* CdZn2STe2 (Imm2): HISS+SOC effective mass of electrons 0.15 m₀
* Al2SnIBr5 (P1): r2SCAN+D3(BJ) effective mass of electrons 1.33 m₀
* ordered YCd0.5Mg0.25Zn0.25AsO (I-42m): LDA (remark: doubtful) effective mass of electrons 1.07 m₀
* ordered Mg0.25Cd0.5Zn0.25Te (Cm): HSEsol effective mass of electrons 0.12 m₀